Simulation summary

amorphous mixed oxide of indium, gallium and zinc in the atomic proportions 3:2:1, O atom (bonded to 2 In, 1 Ga and 1 Zn; 3.84 Å from the defect) at an O vacancy (charge 0; the missing O was bonded to 1 In, 1 Ga and 2 Zn; nearest metals In at 1.7 Å, Zn at 1.9 Å, Zn at 2.2 Å, Ga at 2.6 Å and In at 3.6 Å)
functional: LAK on r2SCAN geometries
remark: such values missed their lab check; a learned potential made the glass; includes a lasting rearrangement of the glass
quadrupole coupling C_Q of ¹⁷O: -2.60 MHz

amorphous mixed oxide of indium, gallium and zinc in the atomic proportions 1:4:1, O atom (bonded to 1 In and 2 Ga; 3.69 Å from the defect) at interstitial H (charge -1; as H on metal; nearest metals Ga at 1.8 Å, In at 1.9 Å, Ga at 2.2 Å, Ga at 3.2 Å and Ga at 3.3 Å)
functional: LAK on r2SCAN geometries
remark: such values missed their lab check; a learned potential made the glass; usually not the lowest form at this charge; includes a lasting rearrangement of the glass
quadrupole coupling C_Q of ¹⁷O: 3.63 MHz

amorphous mixed oxide of indium, gallium and zinc in the atomic proportions 2:1:2, O atom (bonded to 1 In, 1 Ga and 1 Zn; 2.98 Å from the defect) at interstitial H (charge -1; as a hydroxyl; nearest metals In at 2.6 Å, In at 2.7 Å, Ga at 2.7 Å, In at 2.8 Å and In at 3.0 Å)
functional: LAK on r2SCAN geometries
remark: such values missed their lab check; a learned potential made the glass; it may ionize in a larger cell; metals trap two of the electrons, and in HSE06 such forms are almost never as stable as charge +1; includes a lasting rearrangement of the glass; the sign means little, as η is near 1
quadrupole coupling C_Q of ¹⁷O: 2.83 MHz

amorphous Ga-Zn-O with Ga:Zn = 1:1, O atom (of a hydroxyl; neighbours Ga at 1.86 Å (which has 4 O), Zn at 1.95 Å (4 O); H at 0.973 Å; 0.97 Å from the defect) at interstitial H (charge +1; as a hydroxyl; nearest metals Ga at 2.4 Å, Zn at 2.6 Å, Zn at 2.9 Å, Ga at 3.2 Å and Zn at 3.2 Å)
functional: LAK on r2SCAN geometries
remark: such values missed their lab check; a learned potential made the glass; includes a lasting rearrangement of the glass
quadrupole coupling C_Q of ¹⁷O: 7.01 MHz
field-gradient asymmetry η: 0.88